## SnS<sub>2</sub> [Fd-3m]
rVV10 results
energy difference ΔE with respect to the octahedral 1T phase: 6.64 meV per atom

## HfS2 [R-3m]
RPA@r2SCAN results
energy difference ΔE with respect to the octahedral 1T phase: 7.88 meV per atom